First-principles data

DFT-LDA gives a sheet of SnSiCS (two layers, turned 180°, Sn over S) (remark: doubtful: the gap is so narrow that the bands may be crossed or inverted) a calculated E_gap of 0.05 eV.

PBE+U predicts that rutile TiO2 (P42/mnm) has a calculated E_gap of 1.78 eV. Measurements on it find a band gap of 3.1 eV (rutile).

DFT (PBEsol) gives PdNiSeTe (P3m1) a calculated E_gap of 0.00 eV.

rev-vdW-DF2 gives Ge₂SSe₂Sn₂Te (Pm, No. 6) (2 + 2 superlattice) a calculated E_gap of 0.36 eV.

TPSS predicts that AgMo₂Ni (Pmm2, No. 25) has a calculated E_gap of 0.00 eV.

hybrid DFT (HSE06) predicts that BaMn₂O₆Sr (P6̄m2, No. 187) (1 + 1 superlattice) has a calculated E_gap of 2.73 eV.

PBE0@PBE gives GeHfO₈SiSn (I4̄, No. 82) (1 + 1 superlattice) a calculated E_gap of 5.30 eV.

HSE06@PBE predicts that a 2D sheet of SeTeW (two layers, parallel, Te over Se) has a calculated E_gap of 1.33 eV.

DFT (PBEsol) gives Ge₂NiPdPt₂Si₂ (Pm, No. 6) (1 + 1 superlattice) a calculated E_gap of 0.00 eV.

DFT (PBEsol) predicts that MnSi₂W (Amm2, No. 38) has a calculated E_gap of 0.00 eV.

DFT (PBEsol) predicts that In3GaAs2P2 (Pm) (2 + 2 superlattice) (remark: doubtful: the gap is so narrow that the bands may be crossed or inverted) has a calculated E_gap of 0.02 eV.

HSE06@PBE predicts that a 2D sheet of tungsten(IV) selenide (two layers, turned 180°, Se over W) has a calculated E_gap of 1.86 eV.

hybrid DFT (HSE06) gives CMn₆NZn₂ (P4/mmm, No. 123) a calculated E_gap of 0.00 eV.

PBEsol0 predicts that a 2D sheet of tungsten(IV) sulfide (two layers, parallel, S over W) has a calculated E_gap of 2.56 eV.

GW (G0W0 from PBE) gives Al₄As₄GaInP₂ (Pmm2, No. 25) (1 + 1 superlattice) (remark: doubtful: differences from other cells or methods may come from unequal k-meshes, smearings or other settings) a calculated E_gap of 2.01 eV.

HSE06@PBE predicts that HfZrO4 (Pc) (1 + 1 superlattice) has a calculated E_gap of 6.04 eV.